First-principles data

formula & system & method & remark & thermochemical reaction threshold ΔE(0 K) [eV] \\
\hline
gas-phase dissociative electron attachment e⁻ + AsH2(OiPr) → AsH2 + OiPr⁻ & - & B2GP-PLYP-D3(BJ)//ωB97X-D3(BJ) & not checked against measurements & 1.12 \\
gas-phase dissociative electron attachment e⁻ + SiCl(NHMe) → Si(NHMe) + Cl⁻ & - & ωB97M-V//ωB97X-D3(BJ) & not checked against measurements & 1.03 \\
gas-phase dissociative electron attachment e⁻ + Ti(OMe)3(SMe) → Ti(OMe)3 + SMe⁻ & - & r2SCAN-D4//ωB97X-D3(BJ) & not checked against measurements & 1.35 \\
gas-phase ion-pair formation e⁻ + BCl3(SMe2) → BCl3⁻ + Me2S⁺ + e⁻ & - & r2SCAN-D4//ωB97X-D3(BJ) & not checked against measurements & 8.40 \\
EI fragmentation Ru(CO)$_{5}$ + e⁻ → [CO]⁺ + Ru(CO)$_{4}$ + 2e⁻ (gas phase) & - & B2GP-PLYP-D3(BJ)//ωB97X-D3(BJ) & not checked against measurements & 15.45 \\
gas-phase ion-pair formation e⁻ + SiMe2(NH2)2 → SiMe2(NH2)⁺ + NH2⁻ + e⁻ & - & CCSD(T)//ωB97X-D3(BJ) & not checked against measurements & 9.68 \\
gas-phase ion-pair formation e⁻ + Rh(MeCp)(C2H4)2 → Rh(C2H4)2⁺ + MeCp⁻ + e⁻ & - & r2SCAN-D4//ωB97X-D3(BJ) & not checked against measurements; a ground state's spin is unsure & 8.70 \\
gas-phase dissociative electron attachment e⁻ + IrMeCl → IrMe + Cl⁻ & - & ωB97M-V//ωB97X-D3(BJ) & not checked against measurements; a ground state's spin is unsure & -0.23 \\
electron-induced dipolar dissociation of gaseous TaCl$_{3}$(OH) into Cl⁻ and TaCl$_{2}$(OH)⁺ & - & ωB97M-V//ωB97X-D3(BJ) & not checked against measurements & 7.88 \\
dissociative ionization of gas-phase NiCl$_{2}$(PH$_{3}$) by electron impact to give NiCl(PH$_{3}$)⁺ + Cl + 2e⁻ & - & ωB97M-V//ωB97X-D3(BJ) & not checked against measurements & 11.20 \\
gas-phase dissociative ionization e⁻ + HfCp2(OMe) → HfCp(OMe) + Cp⁺ + 2 e⁻ & - & ωB97M-V//ωB97X-D3(BJ) & not checked against measurements; spin-contaminated & 12.64 \\
electron-induced dipolar dissociation of gaseous CF$_{2}$ClBr into F⁻ and CFClBr⁺ & - & ωB97M-V//ωB97X-D3(BJ) & not checked against measurements & 9.59 \\
dissociative ionization of gas-phase InCl(OH$_{2}$) by electron impact to give In(OH$_{2}$)⁺ + Cl + 2e⁻ & - & CCSD(T)//ωB97X-D3(BJ) & not checked against measurements & 9.61 \\
the gas-phase ion-pair formation e⁻ + CH2FCH2F → CH2F⁺ + CH2F⁻ + e⁻ & parent molecule: 1,2-difluoroethane & B2GP-PLYP-D3(BJ)//ωB97X-D3(BJ) & not checked against measurements & 12.75 \\
gas-phase ion-pair formation e⁻ + SnH(OMe)2 → SnH(OMe)⁻ + OCH3⁺ (rearranged) + e⁻ & - & r2SCAN-D4//ωB97X-D3(BJ) & not checked against measurements & 8.19 \\
the gas-phase ion-pair formation e⁻ + Ru(acac)(CO)2 → Ru(CO)2⁺ + acac⁻ + e⁻ & acac: acetylacetonato & PBE0-D3(BJ)//ωB97X-D3(BJ) & not checked against measurements & 9.11 \\
gas-phase dissociative electron attachment e⁻ + BH(NMe2) → BH⁻ + NMe2 & - & CCSD(T)//ωB97X-D3(BJ) & not checked against measurements & 4.44 \\
the gas-phase dissociative ionization e⁻ + Ta(OEt) → Ta + OEt⁺ (rearranged) + 2 e⁻ & - & CCSD(T)//ωB97X-D3(BJ) & not checked against measurements; includes a large, rough spin-orbit shift; spin-contaminated; an atom's spin-orbit lowering may be too small & 10.77 \\
the gas-phase ion-pair formation e⁻ + GaMe2(NMe2) → GaMe2⁺ + NMe2⁻ + e⁻ & - & r2SCAN-D4//ωB97X-D3(BJ) & not checked against measurements & 8.78 \\
the gas-phase dissociative electron attachment e⁻ + tBuCOOH → (CH3)3CCO⁻ + OH & parent molecule: pivalic acid & PBE0-D3(BJ)//ωB97X-D3(BJ) & not checked against measurements & 4.23 \\
the gas-phase dissociative ionization e⁻ + ZnMe(OCH2CF3) → ZnMe + OCH2CF3⁺ (rearranged) + 2 e⁻ & - & r2SCAN-D4//ωB97X-D3(BJ) & not checked against measurements & 11.77 \\
electron-induced loss of a singly charged oxygen cation from gas-phase Hf(O)H leaving neutral HfH and 2 free electrons & - & r2SCAN-D4//ωB97X-D3(BJ) & not checked against measurements & 21.78 \\
gas-phase dissociative ionization e⁻ + LiCp → Li + Cp⁺ + 2 e⁻ & - & r2SCAN-D4//ωB97X-D3(BJ) & not checked against measurements & 11.66 \\
the gas-phase dissociative electron attachment e⁻ + ZnMe(hfac) → ZnMe + hfac⁻ & hfac: hexafluoroacetylacetonato & PBE0-D3(BJ)//ωB97X-D3(BJ) & not checked against measurements & 0.38 \\